Crystal	Symmetry	Theory	Result
SrCaTa2O6	Pmc21	r2SCAN meta-GGA	volume per atom 12.7 Å³/atom
Y2ThFeC3	P4/mmm	r2SCAN meta-GGA	crystal density 6.95 g/cc; decomposition energy ΔE_d (compound minus competing phases) 114 meV per atom; atomization energy per atom 6.24 eV/atom; DOS(E_F) 0.61 per eV per atom